Calculated properties

r2SCAN on HSE06 geometries predicts that Ir at an interstitial site in sapphire (Al2O3) (charge 0, spin 1/2, about C1 symmetry, nucleus: O with 4 Al at 1.91 to 2.04 Å and 1 Ir at 2.36 Å, 2.36 Å from the atom with the most spin) (remark: this charge is never the stable one) has a nuclear quadrupole coupling constant of ¹⁷O of 2.06 MHz and a spin density integrated over the atom's Voronoi cell of 0.071 electrons.

r2SCAN on HSE06 geometries predicts that a complex of Sc substituting for Zr and Y substituting for Zr in monoclinic ZrO2 (P2_1/c) (charge -1, spin 1/2, about C1 symmetry, nucleus: O with 1 Sc at 2.15 Å, 1 Zr at 2.18 Å and 1 Y at 2.36 Å, with the most spin) (remark: this charge is never the stable one) has a nuclear quadrupole coupling constant of ¹⁷O of -13.6 MHz and a spin density integrated over the atom's Voronoi cell of 0.754 electrons.

r2SCAN on HSE06 geometries predicts that Al on Hf's site next to Zr on Hf's site in monoclinic HfO2 (P21/c) (charge 0, spin 1/2, about C1 symmetry, nucleus: O with 1 Al at 2.12 Å and 2 Hf at 2.29 Å, with the most spin) (remark: a lower, rearranged state exists) has a nuclear quadrupole coupling constant of ¹⁷O of -12.7 MHz and a spin density integrated over the atom's Voronoi cell of 0.783 electrons.

PBEsol on HSE06 geometries predicts that F on O's site next to Ti on Hf's site in HfZrO4 (Pc) (polar orthorhombic phase, Hf and Zr in alternate (001) planes, charge -1, spin 1, on the O site with 2 Hf and 1 Zr at a mean 2.11 Å, about C1 symmetry, nucleus: O with 1 Hf at 2.10 Å, 2 Zr at 2.13 to 2.18 Å and 1 Ti at 2.20 Å, 2.2 Å from the atom with the most spin) (remark: the sign means little, as η is near 1) has a nuclear quadrupole coupling constant of ¹⁷O of 0.43 MHz.